First-principles data

| compound | space group | method | remark | mixing energy relative to ThAsTe and ThPTe in the P4/nmm structure [meV per atom] |
|---|---|---|---|---|
| Th4As3PTe4 | #121 | r2SCAN meta-GGA | doubtful: the cell and its end members may not have kept one structure | 2.470 |
| Th2AsPTe2 | P-4m2 | DFT-LDA | doubtful: it includes the strain energy of another functional's geometry | 4.968 |